Within RPBE//r²SCAN+rVV10, the reaction Zr* + 4 F* + 2 Ga(NMe2)3(g) → Zr vacancy + ZrF2(NMe2)2(g) + 2 GaF(NMe2)2(g) at a top Zr atom (originally bonded to 6 F; already out on the surface, 6.4 Å from its lattice site) on F-covered monoclinic ZrO2(-111), 18.0 F atoms/nm² (1.33 nm² supercell with the surface rebuilt) (remark: r2SCAN+rVV10 missed its lab check on which materials etch; the surface has many rebuilt forms, and lower ones may exist; the surface is metastable, as it has a lower form) is found to have an overall ΔE per removed atom of 1.56 eV.